Calculated properties

Compound, Symmetry, Case, Method, Remark, Length of the most stretched Cu–Cu bond at 30% tensile strain [Å], Length of the most stretched Cu–Cu bond at 33% tensile strain [Å], Length of the most stretched Cu–Cu bond at 36% tensile strain [Å], Length of the most stretched Cu–Cu bond at 39% tensile strain [Å], Length of the most stretched Cu–Cu bond at 42% tensile strain [Å]
copper, "Fm3̄m, cubic", "uniaxial deformation normal to the (100) planes, Poisson effect suppressed", r²SCAN, past the first instability in r2SCAN, 2.930, 2.973, 3.016, 3.059, 3.103